LDA run on tetragonal ScNi2B2C (space group I4/mmm), (100) facet, 5.0 Å thick finished: density of states within about 0.2 eV of the Fermi level = 0.637 states/eV per atom
r²SCAN+D3(BJ)-ATM run on SrTeO4 (space group Pbcn), (001) surface, 7.6 Å film finished: surface energy = 1.0 J/m2
SevenNet-0 (machine-learned potential) run on tetragonal TaMn2Ge (space group P4/mmm) (remark: doubtful: it relaxed to a cell whose proportions differ from the given one's by over 8%) finished: elastic constant C44 = 89.86 GPa, Poisson's ratio (Hill average) = 0.390
r²SCAN+SOC run on tetragonal V4Mo5 (space group I4/mmm), (110) facet, 12.9 Å thick (remark: doubtful: it includes the strain energy of another functional's geometry) finished: surface energy = 2.9 J/m2
HSE06 run on rhombohedral Ca2LuSbO6 (space group R-3), neutral calcium vacancy (V_Ca), vs. pure elements, 40 atoms/cell (remark: doubtful: it includes the strain energy of another functional's geometry) finished: formation energy = 10.4 eV
PBEsol run on hexagonal CaNiPd3Ga6 (space group P-6m2) finished: bulk modulus = 115 GPa
r²SCAN+D3(BJ) run on SrS2O6 (space group R3), sheet, 1 layer finished: formation energy = -1.9 eV/atom
PBEsol run on MgMoN2 (space group P63/mmc), Lu substituting for Mg, 1 in 8 finished: theoretical widest gap near the Fermi level = 0.545 eV, theoretical gap between filled and empty levels = 0.000 eV
HSE06 run on monoclinic Ga3AlN3As (space group Pm), mercury substitutional on gallium (Hg_Ga) (site 4 of 6), 1/12 substitution (remark: doubtful) finished: substitution energy = 1.5 eV
r2SCAN run on hexagonal InSnSb (space group P6_3mc), (11-20) facet, 6.4 Å thick finished: electron affinity = 4.0 eV
r2SCAN run on tetragonal HfPdNi (space group I4mm), (110) facet, 11.6 Å thick finished: work function = 4.2 eV
HSE03 run on hexagonal Ta3NbC2N2 (space group P-6m2), (11-20) facet, 4.5 Å thick finished: theoretical band gap = 0.0 eV
PBEsol run on GdSi, (010)-cut slab, film thickness ~8 Å finished: work function = 3.3 eV
PBEsol run on orthorhombic Ru2Ni3Al3Si2 (space group Amm2) finished: density of states within about 0.4 eV of the Fermi level = 0.332 states/eV per atom, shear modulus (Hill average) = 97.28 GPa, Young's modulus (Hill average) = 252.2 GPa, highest zone-centre vibration of the computed cell = 406.6 cm⁻¹, Poisson's ratio (Hill average) = 0.296, longitudinal speed of sound in a polycrystal = 6.853 km/s
PBEsol run on monoclinic ZnCdHg6Te8 (space group Pm) finished: formation energy = -0.2 eV/atom
LDA run on monoclinic InAlSe2 (space group C2/c), (001) facet, 17.2 Å thick finished: ionization energy = 5.0 eV
SCAN+rVV10 run on monoclinic Hf4SSe3Te4 (space group Pm), neutral hafnium vacancy (V_Hf) (site 2 of 4), supercell size: 24 atoms (remark: doubtful: the cell, or its vacuum, may be too small for this result) finished: density of states within about 0.4 eV of the Fermi level = 0.308 states/eV per atom
GAM run on tetragonal Cu2HgSnTe4 (space group I-42m), bismuth substitutional on mercury (Bi_Hg), 1/4 substitution (remark: doubtful: it includes the strain energy of another functional's geometry) finished: substitution energy = 0.4 eV
optB88-vdW run on Zr2GaSb3 (space group P-4m2), neutral Zr-on-Sb antisite (9-fold site), 24-atom cell finished: density of states within about 0.4 eV of the Fermi level = 0.562 states/eV per atom
PBEsol run on Ag2Cu3, (101)-cut slab, film thickness ~8 Å finished: lattice constant a = 2.783 Å, lattice constant b = 17.64 Å, mean distance to the nearest neighbour = 2.495 Å, height between the outermost atoms = 7.160 Å
PBEsol run on monoclinic Zn3SSeTe (space group Pm), neutral sulfur vacancy (V_S) (site 2 of 2), vs. pure elements, 24 atoms/cell finished: formation energy = 3.6 eV
PBEsol run on trigonal CdHg2Te3 (space group P3m1), gallium substitutional on mercury (Ga_Hg) (site 3 of 4), 1/12 substitution (remark: doubtful: it includes the strain energy of another functional's geometry) finished: substitution energy = 0.2 eV
vdW-DF run on tetragonal KNaLaTaO5 (space group P4/nmm), titanium substitutional on tantalum (Ti_Ta), 1/4 substitution finished: net spin moment of the cell = 1 μB, largest spin moment on one atom = 0.228 μB
PET-MAD-S 1.6 (machine-learned potential) run on Mg2Cd2SeTe3 (space group Pm) finished: formation energy = -0.9 eV/atom